When an S vacancy plus F close to the interface between amorphous SiO2 and a MoS2 monolayer (1.5 Å into the monolayer MoS2 from interface 1) is calculated with HSE06+D3(BJ) (remark: one site in one model; this method missed its lab check), the isotropic 95Mo hyperfine splitting constant of the atom bearing the most spin density, in the 0 charge state is 58.0 MHz.